* bixbyite indium oxide (space group Ia-3), complex of nitrogen on the oxygen site and zinc on the indium site, charge +2, spin 1, on the In site with 6 O at a mean 2.19 Å, about C1 symmetry, nucleus: In with 5 O at 2.10 to 2.17 Å, 3.35 Å from the atom with the most spin: r²SCAN on HSE06 geometries (remark: the isotropic part lacks core polarization) isotropic part of the ¹¹⁵In hyperfine interaction 19.7 MHz, b(¹¹⁵In) (A∥ = a + 2b) 3.06 MHz
* zinc blende indium phosphide (space group F-43m), complex of nitrogen on the phosphorus site and an indium monovacancy, charge -2, spin 1/2, about Cs symmetry, nucleus: In with 4 P at 2.53 to 2.60 Å, 6.37 Å from the atom with the most spin, mean of 2 alike: r²SCAN on HSE06 geometries (remark: the isotropic part lacks core polarization; in a test radical the isotropic part was over 25% off the all-electron value) isotropic part of the ¹¹⁵In hyperfine interaction 40.1 MHz, b(¹¹⁵In) (A∥ = a + 2b) 4.40 MHz